Simulation summary

Compound & Symmetry & Case & Method & Computed bandgap [eV] \\
\hline
C12H14MnN4O14 & P-1, #2 & at a pressure of 0.5 GPa & PBE0-1/3 & 2.1 \\
In3Te2 & R-3m, #166 & at a pressure of 3 GPa & DFT-PBEsol & 0.0 \\
Ba2CaAu & Pmmn, #59 & under biaxial strain of -0.8% in the (100) plane & DFT-r2SCAN & 0.0 \\
Pt2Pb3 & P-3m1, #164 & - & AM05 & 0.0 \\